Calculated properties

crystal  symmetry  theory  remark  result
half-Heusler HoAuSn  -  r2SCAN + SOC  The undoped crystal's own electrons and holes change the coefficient by 10 μV/K or more up to 10²⁰ per cm³ at 300 K, up to 10²⁰ at 600 K and up to 10²⁰ at 900 K, and the second set's often at heavier doping and lower temperature too. Those values, of which some even have their sign reversed, hang on the overlap, and on giving electrons and holes the same relaxation time. r2SCAN can close a real gap. In the DFT code and without spin-orbit coupling, HSE06 gives these bands a gap of 0.21 eV  ratio of electrical conductivity to relaxation time at 300 K without doping 5.1 ×10¹⁸ per Ω m s; ratio of electrical conductivity to relaxation time at 600 K without doping 9.6 ×10¹⁸ per Ω m s; ratio of electrical conductivity to relaxation time at 900 K without doping 15 ×10¹⁸ per Ω m s
LiBeAs  P4/nmm  r2SCAN + SOC  -  a-axis electrical conductivity per relaxation time σ/τ of the undoped material at 900 K 0.0031 ×10¹⁸ per Ω m s; undoped electrical conductivity over relaxation time along the c axis at 900 K 0.00065 ×10¹⁸ per Ω m s
ordered AgInSe₀.₅S₁.₅  C2  r2SCAN + SOC  The undoped crystal's own electrons and holes change the coefficient by 10 μV/K or more up to 10¹⁹ per cm³ at 900 K, and the second set's often at heavier doping and lower temperature too. Those values hang on the gap, and on giving electrons and holes the same relaxation time. r2SCAN usually makes a gap too narrow. HSE06 gives these bands a gap of 1.36 eV  electrical conductivity per relaxation time σ/τ of the undoped material in its most conductive direction at 600 K 0.0036 ×10¹⁸ per Ω m s; electrical conductivity per relaxation time σ/τ of the undoped material in its most conductive direction at 900 K 0.075 ×10¹⁸ per Ω m s; second-largest eigenvalue of the σ/τ tensor at zero doping and 600 K 0.0032 ×10¹⁸ per Ω m s; second-largest eigenvalue of the σ/τ tensor at zero doping and 900 K 0.070 ×10¹⁸ per Ω m s; σ/τ (no doping, third principal direction, T = 600 K) 0.0029 ×10¹⁸ per Ω m s; σ/τ (no doping, third principal direction, T = 900 K) 0.064 ×10¹⁸ per Ω m s
MgHfN2  I41/amd  r2SCAN + SOC  -  a-axis electrical conductivity per relaxation time σ/τ of the undoped material at 600 K 0.00010 ×10¹⁸ per Ω m s; a-axis electrical conductivity per relaxation time σ/τ of the undoped material at 900 K 0.0076 ×10¹⁸ per Ω m s; undoped electrical conductivity over relaxation time along the c axis at 600 K 3.1e-05 ×10¹⁸ per Ω m s; undoped electrical conductivity over relaxation time along the c axis at 900 K 0.0023 ×10¹⁸ per Ω m s
TmCuGe  P63/mmc  HSE  -  a-axis electrical conductivity per relaxation time σ/τ of the undoped material at 300 K 240 ×10¹⁸ per Ω m s; a-axis electrical conductivity per relaxation time σ/τ of the undoped material at 600 K 240 ×10¹⁸ per Ω m s; a-axis electrical conductivity per relaxation time σ/τ of the undoped material at 900 K 240 ×10¹⁸ per Ω m s; undoped electrical conductivity over relaxation time along the c axis at 300 K 82 ×10¹⁸ per Ω m s; undoped electrical conductivity over relaxation time along the c axis at 600 K 85 ×10¹⁸ per Ω m s; undoped electrical conductivity over relaxation time along the c axis at 900 K 92 ×10¹⁸ per Ω m s
Ba₂SnSbAs  P2₁/m  r2SCAN + SOC  The undoped crystal's own electrons and holes change the coefficient by 10 μV/K or more up to 10¹⁹ per cm³ at 300 K, up to 10²⁰ at 600 K and up to 10²⁰ at 900 K, and the second set's often at heavier doping and lower temperature too. Those values, of which some even have their sign reversed, hang on the gap, and on giving electrons and holes the same relaxation time. r2SCAN usually makes a gap too narrow. HSE06 gives these bands a gap of 0.28 eV  ratio of electrical conductivity to relaxation time at 300 K without doping 0.21 ×10¹⁸ per Ω m s; ratio of electrical conductivity to relaxation time at 600 K without doping 1.3 ×10¹⁸ per Ω m s; ratio of electrical conductivity to relaxation time at 900 K without doping 3.0 ×10¹⁸ per Ω m s
TbAgSe₂  I4₁md  r2SCAN + SOC  The undoped crystal's own electrons and holes change the coefficient by 10 μV/K or more up to 10¹⁸ per cm³ at 900 K, and the second set's often at heavier doping and lower temperature too. Those values hang on the gap, and on giving electrons and holes the same relaxation time. r2SCAN usually makes a gap too narrow. In the DFT code and without spin-orbit coupling, HSE06 gives these bands a gap of 1.43 eV  ratio of electrical conductivity to relaxation time at 600 K without doping 0.00049 ×10¹⁸ per Ω m s; ratio of electrical conductivity to relaxation time at 900 K without doping 0.019 ×10¹⁸ per Ω m s
CdGa₂SnAs₄  I4̄2m  HSE06 + SOC  -  a-axis electrical conductivity per relaxation time σ/τ of the undoped material at 300 K 9.8e-06 ×10¹⁸ per Ω m s; a-axis electrical conductivity per relaxation time σ/τ of the undoped material at 600 K 0.0090 ×10¹⁸ per Ω m s; a-axis electrical conductivity per relaxation time σ/τ of the undoped material at 900 K 0.11 ×10¹⁸ per Ω m s; undoped electrical conductivity over relaxation time along the c axis at 300 K 7.9e-06 ×10¹⁸ per Ω m s; undoped electrical conductivity over relaxation time along the c axis at 600 K 0.0076 ×10¹⁸ per Ω m s; undoped electrical conductivity over relaxation time along the c axis at 900 K 0.097 ×10¹⁸ per Ω m s